With r2SCAN+U, we obtain for CaFeSnSb2P6O24 [R3] a calculated minimum direct band gap of 1.07 eV and a bandgap calculated with spin–orbit coupling (SOC) of 1.06 eV.